galena (lead sulfide) (starting from the Pmmn structure) was studied in PET-OMat-S (machine-learned potential), where its energy relative to the rock-salt phase equals 0.31 meV/atom.